Simulation summary

| crystal | space group | case | method | coherence fraction κ_C/(κ_P + κ_C) at 300 K from r2SCAN BTE calculations with one element's mass modified [%] | four-phonon contribution to the total scattering rate of heat-carrying phonons at 300 K with one element's mass modified (BTE, r2SCAN) [%] | mean free path Λ_50 at which the normalized cumulative κ_lat reaches 0.5 (r²SCAN BTE, one element's mass modified, T = 300 K) [nm] | κ_L along a at 300 K (BTE, r2SCAN, one element's mass modified) [W/(m·K)] | κ_L along b at 300 K (r2SCAN, phonon BTE, modified mass for one element) [W/(m·K)] | κ_L along c at 300 K (r2SCAN BTE, mass of one atomic species changed) [W/(m·K)] |
|---|---|---|---|---|---|---|---|---|---|
| CuGaSnS4 | #82 | temperature: 300, mass of: Cu, mass: 107.9 | Boltzmann equation in r2SCAN+rVV10, with Cu's mass set to 107.9 | 0.84 | 17.7 | 122.4 | 6.86 | 6.86 | 8.01 |
| TiGe2O6 | C2/c | temperature: 300, mass of: Ge, mass: 28.1 | Boltzmann equation in r2SCAN, with Ge's mass set to 28.1 | 16.40 | 29.8 | 4.5 | 2.78 | 2.94 | 4.94 |